Simulation summary

Randomly placed V atoms on Al sites in RuAl [Pm-3m] (2.8 per 100 lattice sites, or 6% of the Al sites) was studied in r²SCAN on PBEsol geometries, where its density of states at the Fermi level equals 0.73 states/(eV atom).

An ordered monolayer of the thiol C4H10S (R-SH → RS* + H*, R = butyl, H* on a surface anion) on bare rutile GeO2(110) (3.74 molecules per nm², 2 per cell) was studied in rev-vdW-DF2 (remark: not checked against measurements; sensitive to the slab's thickness), where its reaction energy per molecule (from the uncoated surface and the gas, negative if favourable) equals -1.44 eV and its reaction energy per area (from the uncoated surface and the gas, negative if favourable) equals -5.4 eV/nm².

Within HSE06 ΔSCF, an O atom (bonded to 2 Si at 1.64 Å with an angle of 122°; 6.2 Å from the defect's centre; 3.8 Å into the amorphous SiO2 from the interface) at interstitial H (charge +1; 0.1 Å into the amorphous SiO2 from the interface) in a stack of nitrided SiO2 on 4H-SiC(11-20) (remark: atoms' shifts narrowly missed their lab check; one small model of the interface) is found to have a core-level O 1s binding-energy shift (relative to the same atom without the defect) of 0.35 eV.

Within harmonic transition-state theory on rev-vdW-DF2, the reaction AlH(CH3)2* → AlH(CH3)* + CH3* on Al/Co-terminated CoAl(110) precovered with 6.6 Cl per nm² (0.91 nm² cell) (remark: this method missed its lab check on clean surfaces' barriers; the barrier may be too high, as the path starts above the reactants' lowest state; further bonds break past the saddle) is found to have a log10 of the forward rate constant in s⁻¹ (200 °C) of 7.7, a log10 of the forward rate constant in s⁻¹ (300 °C) of 8.4, a log10 of the forward rate constant in s⁻¹ (400 °C) of 8.9 and a log10 of the reaction probability per collision from the gas (300 °C, if the layer doesn't block it) of 0.0.

A Zn atom (bonded to 4 O at 1.91 to 1.98 Å) in amorphous mixed oxide of indium, gallium and zinc in the atomic proportions 5:1:3 (melt-quench model no. 5, without defects) was studied in LAK on r²SCAN geometries (remark: such values missed their lab check; a learned potential made the glass), where its quadrupole coupling C_Q of ⁶⁷Zn equals 13.6 MHz.

Within r²SCAN+rVV10, the reaction Al-O-H* + InMe3 → Al-O-InMe2* + CH4 (next cycle's ligand exchange; following O-H* + AlMe3 → O-AlMe2* + CH4 and then O-AlMe2* + H2O → O-AlMe(OH)* + CH4 and then O-AlMe(OH)* + H2O → O-Al(OH)2* + CH4; the grafted Al is bonded to one O and one OH of the surface) on low-cristobalite SiO2(101) carrying 4.9 single (Q³) SiOH groups per 100 Å² (1.63 nm² supercell) (remark: the reference surface relaxed to a lower form; the starting fragment isn't quite the equation's) is found to have a highest occupied level of the slab (before the step, relative to vacuum) of -7.57 eV, a lowest unoccupied level of the slab (before the step, relative to vacuum) of -1.36 eV and a change in the cell's outward dipole (at the transition state, from the surface before the step) of 0.19 e Å.

Within r²SCAN on HSE06 geometries, V_Al-Mg_Al in aluminum nitride (charge -1, spin 3/2, about Cs symmetry, nucleus: Al with 4 N at 1.86 to 1.89 Å, 5.01 Å from the atom with the most spin, mean of 2 alike) is found to have a quadrupole coupling eQVzz/h of ²⁷Al of -2.85 MHz and a net spin on the atom (in its Voronoi cell) of -0.002 electrons.

Within DD-PBE0 on HSE06 geometries, Se_N in beta-silicon nitride [P63/m] (charge +2, spin 1/2, on the N site with 3 Si at a mean 1.73 Å, about C3h symmetry, nucleus: Si with 4 N at 1.72 to 1.74 Å, 4.4 Å from the atom with the most spin, mean of 6 alike) is found to have a net spin on the atom (in its Voronoi cell) of 0.000 electrons.

Ni_Ga in gallium phosphide (energetically preferred configuration in each charge state) was studied in r²SCAN (remark: not checked against measurements), where its transition level above valence band (-1/-2) equals 1.32 eV, its pressure coefficient of the transition level's height above the valence band (-1/-2) equals -7 meV/GPa and its pressure coefficient of the transition level's depth below the conduction band (-1/-2) equals -12 meV/GPa. Experiment gives GaP (F-43m) a defect level above the valence band of 0.62 eV (for Ni, acceptor, Ni3+/Ni2+, Ga site, optical threshold, photoconductivity onset).

Au on Si's site next to Bi on Si's site in diamond cubic Si [Fd-3m] (charge -1, spin 1/2, about C1 symmetry, nucleus: Si with 4 Si at 2.36 to 2.37 Å, 3.81 Å from the atom with the most spin, mean of 2 alike) was studied in PBEsol on HSE06 geometries, where its net spin on the atom (in its Voronoi cell) equals 0.028 electrons.

Within TASK on r²SCAN+rVV10 geometries, the TiN/Al0.67Sc0.33N/TiN stack in short circuit ((0001)-oriented wurtzite film, Ti-terminated (111) electrodes) (8 cation planes thick, ordered alloy with zigzag chains of the rarer cation, rock-salt TiN strained to fit the film, abrupt single-domain model, with Mo in place of the metal of the electrode's first plane at its top interface) (remark: not checked against measurements; the electrode is strained by up to 5.6%; an electrode reconstructed) is found to have a difference between the polarities in the two interfaces' mean electron barrier (polarized up minus down) of -0.13 eV.

The nearest metal to an H on metal at interstitial H (charge -1) in amorphous mixed oxide of indium, gallium and zinc in the atomic proportions 2:1:2 was studied in r²SCAN ΔSCF (remark: not checked against measurements; a learned potential made the glass; some sites aren't minima in HSE06; some sites include a lasting rearrangement of the glass; most sites probably have a lower form), where its scatter (1σ) of the core-level In 3d binding-energy shift (over 7 sites where that is In) equals 0.19 eV.

Within r²SCAN on r²SCAN+rVV10 geometries, an O atom (bonded to H and C) of intact adsorbed acetic acid on bare In0.5Ga0.5As(110) surface (surface coverage 0.69 nm⁻²) (remark: the alloy is an ordered stand-in; less sure, as electrons probably drifted into a level that the hole pulls down) is found to have a Bader charge of O (with the core hole, counting its charge) of -0.74 e and an adsorbate's gain of Bader electrons with the core hole (which overstates the charge transfer) of 0.34.

One Kr atom in glassy Ta2O5 (at one cell's bottleneck, in a ring of 6 Ta and 6 O atoms, centred 1.27 Å from the nearest atom of the undisturbed glass, closest contact Kr to O 2.65 Å) was studied in transition-state theory on r²SCAN+rVV10 (remark: not checked against measurements; a learned potential made the glass; bonds of the glass change; uncertain by an order of magnitude or more; a real film may be far more permeable), where its log10 of the permeability in mol/(m s Pa) (that cell's, dilute gas, 25 °C) equals -79.9, its log10 of the permeability in mol/(m s Pa) (that cell's, dilute gas, 200 °C) equals -55.8 and its log10 of the permeability in mol/(m s Pa) (that cell's, dilute gas, 400 °C) equals -43.5.

The ligand transfer O* + Htfac → O-H* + tfac* (tfac = trifluoroacetylacetonate), which hands tfac to a top Ga atom (originally bonded to 3 O) on bare β-Ga2O3(010) (1.37 nm² cell) was studied in rev-vdW-DF2//r²SCAN+rVV10 (remark: not checked against measurements; the surface is metastable, as it has a lower form), where its adsorption energy before reaction (negative if bound) equals -1.32 eV, its reaction energy (from the separated reactants to the product) equals -2.58 eV and its reaction energy (from the separated reactants to the product, in the surface's lowest form found) equals -3.06 eV.

Within PBEsol, a single W adatom on Ta(110) with Ni in a quarter of its top layer (remark: the adatom is metastable, as it's lower once it enters or rearranges the surface; the added element's arrangement is assumed) is found to have a distance to the nearest Ni atom (at its lowest site) of 2.34 Å, a height above the clean surface's outermost atom (at its lowest site) of 1.23 Å, a Bader charge (at its lowest site) of -0.44 e and a magnitude of its Hirshfeld spin moment (at its lowest site) of 0.00 μB.

Within BEEF-vdW on rev-vdW-DF2 geometries, an ordered monolayer of the phosphonic acid C4H11O3P (R-PO(OH)2 → RPO3H* + ½ H2, R = butyl) on bare WC(0001), ending in W (packing density 3.42 molecules/nm², 1 per supercell) (remark: not checked against measurements) is found to have a reaction energy per molecule (from the uncoated surface and the gas, negative if favourable) of -2.37 eV and a work function of the uncoated surface of 5.09 eV.

Within TASK, a Si vacancy near the interface of HfSiO4 on Si(001) (3.1 Å into the Si from interface 1, the upper (001) face of Si against HfSiO4) (remark: one site in one model; shallow levels aren't counted; includes a wider rearrangement of the stack; the defect moves or rebonds away from this site) is found to have a stable charge across the gap of Si of 0.00 e.

The reaction O-H* + VCl4 → O-VCl3* + HCl (first ligand exchange) on (0001)-oriented α-Al2O3 with a hydroxylated surface, 15.3 bridge-bonded OH per nm² (1.37 nm² surface cell) was studied in RPBE//r²SCAN+rVV10 (remark: r2SCAN+rVV10 missed its lab check on barriers; other bonds change too), where its activation barrier (from the adsorbed state) equals 1.51 eV, its transition-state energy (relative to the separated reactants) equals 1.23 eV and its reverse barrier (from the adsorbed products) equals 1.05 eV.

Within rev-vdW-DF2, Ru(PhEt) adsorbed on Ru(10-15) precovered with 13.3 O per nm² (1.35 nm² cell, PhEt: ethylbenzene) (remark: the search may have missed a lower arrangement of the layer) is found to have a net Bader charge on the adsorbate of 1.17 e, a work function change on adsorption of -1.86 eV and a highest harmonic wavenumber of the adsorbate of 3133 cm-1.

the first transition structure in the reaction where HF cleaves the Si–N bond of Si(NH2)2(OH)–NHSiH3 (a molecular model of silicon nitride) in water (2 further explicit waters, etchant at 1 mol/L, associative path; at this point: Si-O forms) was studied in B3LYP-D4/C-PCM, where its Si-N distance (bond to the leaving group) equals 1.718 Å, its magnitude of the imaginary frequency equals 103 cm-1, its Si-O distance (forming bond) equals 2.271 Å and its angle between the forming bond and the bond to the leaving group equals 89 degrees.

Within RPBE on r²SCAN geometries, K on Ru's site in amorphous Ru50Ti50 (mean over sites) (remark: not checked against measurements; a learned potential made the glass) is found to have a substitution energy (against bulk K and bulk Ru) of 5.00 eV.

the gas-phase dissociative electron attachment e⁻ + CuH(vtms) → Cu(vtms) + H⁻ (vtms: vinyltrimethylsilane) was studied in CCSD(T)//ωB97X-D3(BJ) (remark: not checked against measurements), where its thermochemical threshold energy at 0 K equals 2.89 eV.

Within ωB97M-V/SMD//B3LYP-D4 with no outer waters, the aqueous [WF3(OH)3]²⁻ ion (spin-1 octahedral complex) is found to have a Wiberg bond order from W to F of 0.46, a lowest Wiberg bond order from W to hydroxide of 0.65 and a highest Wiberg bond order from W to hydroxide of 0.70.

The etch step Br2(g) → Br (on a further Ge) + Br (on the site's own Ge), with the surface's Ge-Ge and Ge-Ge (the named bond) parted (the first reaction of Br2 near the Ge-Ge back bond of (*Ge)2GeBr2; once the site has reacted with 1 HBr) on (111) surface of germanium with one H atop every top-layer Ge atom (1.25 nm² surface cell) was studied in transition-state theory on RPBE//r²SCAN+rVV10 (remark: r2SCAN+rVV10 missed its lab check on barriers; a lower path may exist; another bond may react more easily), where its log10 of the rate of crossing the barrier in s⁻¹ (from the gas at 1 Torr, per free site, 25 °C) equals -12.6, its log10 of the rate of crossing the barrier in s⁻¹ (from the gas at 1 Torr, per free site, 250 °C) equals -6.1 and its log10 of the rate of crossing the barrier in s⁻¹ (from the gas at 1 Torr, per free site, 600 °C) equals -2.6.

An O atom (bonded to 1 Ga and 2 Zn; 2.86 Å from the defect) at an O vacancy holding one H (charge +1; as H on metal; the missing O was bonded to 1 Ga and 3 Zn; nearest metals Zn at 1.8 Å, Zn at 1.9 Å, Zn at 2.8 Å, Ga at 3.0 Å and Zn at 3.2 Å) in gallium zinc oxide (amorphous, 1 Ga per 2 Zn) was studied in r²SCAN (remark: not checked against measurements; a learned potential made the glass; includes a lasting rearrangement of the glass; without the cell's charged background, about 0.2 eV higher per unit of positive charge; with the core hole its sign may differ), where its initial-state O 1s binding-energy shift (relative to its element's mean in the defect-free film) equals -0.28 eV and its initial-state O 1s binding-energy shift (relative to the same atom without the defect) equals 0.13 eV.

Si at an Zr site in a-Cu50Zr50 (averaged over the different sites) was studied in PBEsol on r²SCAN geometries (remark: not checked against measurements; a learned potential made the glass; only 1 site gave a value), where its substitution energy (against bulk Si and bulk Zr) equals -0.42 eV.

a single Hf adatom at a close-packed step of Ni(100) was studied in transition-state theory on r²SCAN+rVV10 with RPBE's prefactor (remark: this method missed its lab check on barriers; the adatom is metastable, as it's lower once it enters or rearranges the surface), where its rate per path of descending the step by a hop (25 °C) equals 6.7e-14 s⁻¹, its rate per path of descending the step by a hop (100 °C) equals 8.5e-09 s⁻¹, its rate per path of descending the step by a hop (250 °C) equals 0.0056 s⁻¹ and its rate per path of descending the step by a hop (400 °C) equals 9.5 s⁻¹.

Within RPBE-D3//r²SCAN+rVV10, ZrCp(NMe2)3 adsorbed on Si0.5Ge0.5(100), with OH on each dimer's Si and H on its Ge, on alternate sides of the row (coverage 0.82 per nm², reacted: ZrC11H24N3 (with H from the surface, on O)) (remark: not checked against measurements; one random arrangement of the alloy; other products may be lower) is found to have a reactive adsorption energy from the gas (negative if exothermic) of -2.01 eV.

Within r²SCAN, the Mg-Mg pair (Mg on Cu's site) in Cu [Fm-3m] (108-site supercell, 2.71 Å apart, on lattice sites 2.53 Å apart, sharing 4 host neighbours) (remark: this method missed its lab check on indium's pairs in Cu and Ag) is found to have a binding energy (positive if they attract) of -0.150 eV.

Rh_Bi in alpha-bismuth telluride was studied in r²SCAN+rVV10, where its distance from the Rh atom to its nearest neighbour, Te (charge 0) equals 2.69 Å and its displacement of the Rh atom from the lattice site (charge 0) equals 0.32 Å.

Cu on B's site in c-BN (charge -1, spin 1/2, about Cs symmetry) was studied in PBEsol on HSE06 geometries, where its net spin on all the B atoms equals 0.04 electrons, its net spin on all the Cu atoms equals 0.44 electrons and its net spin on all the N atoms equals 0.52 electrons.